{"compound": "monoclinic silicon monotelluride", "space_group": "C2", "system": "sheet, 1L nanosheet", "method": "HSE06+D3", "ionization potential (IP) [eV]": 4.57}
{"compound": "monoclinic ordered Cd₀.₂₅Hg₀.₂₅Zn₀.₅Te(010)", "space_group": "Cm", "system": "4.4-Å-thick slab", "method": "GGA-PBEsol", "ionization potential (IP) [eV]": 5.49}
{"compound": "ordered Hf₀.₄Zr₀.₆S₁.₄Se₀.₆", "system": "vanadium at the hafnium position (next to 2 S and 4 Se) in a sheet, 1 out of 4", "method": "r2SCAN meta-GGA", "ionization potential (IP) [eV]": 6.33}
{"compound": "CaYSe2F", "space_group": "P4/nmm", "system": "(100) surface, 5.9 Å film", "method": "HSE06 hybrid DFT", "remark": "doubtful: the cell's symmetry or starting geometry may have kept it from a lower structure", "ionization potential (IP) [eV]": 4.97}